crystal	symmetry	method	remark	E$_{mix}$ (ref. RbCdInBr$_6$ and RbCdInI$_6$, both P312) [meV atom⁻¹]
RbCdInIBr$_5$	P1	HSE06 hybrid DFT	doubtful: the cell and its end members may not have kept one structure	-0.171